We ran r²SCAN on HSE06 geometries on a Cu$_{Zn}$-V$_{O}$ pair in wurtzite zinc oxide (charge 0, spin 1/2, about Cs symmetry, nucleus: Zn with 4 O at 1.96 to 2.00 Å, 3.22 Å from the atom with the most spin, mean of 2 alike) (remark: this charge is never the stable one; the isotropic part lacks core polarization) and found that its isotropic hyperfine coupling constant of ⁶⁷Zn is -2.65 MHz and its axial component (A∥ − A$_{iso}$)/2 of the ⁶⁷Zn hyperfine tensor is -0.59 MHz. When Li on Zn's site next to Sn on Ga's site in InGaZnO4 in P2/m (Ga and Zn ordered in rows, charge +1, spin 1/2, about C1 symmetry, nucleus: Zn with 4 O at 1.92 to 1.97 Å, 2.57 Å from the atom with the most spin) is calculated with PBEsol on HSE06 geometries (remark: the isotropic part lacks core polarization), the isotropic hyperfine coupling constant of ⁶⁷Zn is -9.29 MHz and the axial component (A∥ − A$_{iso}$)/2 of the ⁶⁷Zn hyperfine tensor is 2.96 MHz.